DFT results

PBEsol predicts that Nb6C2ON3 (Cm) (+2.4% biaxial strain in the (001) plane, other dimensions held) (remark: without LO-TO splitting) has an ω_max(Γ) of 675 cm^-1.
PET-OMAD-S (machine-learned potential) predicts that rhombohedral Ta4Nb3 (R-3m) has an E_f of 0.00 eV/atom.
AM05 gives rhombohedral LaSr4 (R-3m) a DOS within ~0.2 eV of E_F of 1.191 states/eV per atom.
TASK gives monoclinic Rb2CaThSe4 (P2/m) an effective mass of electrons of 1.26 m_0.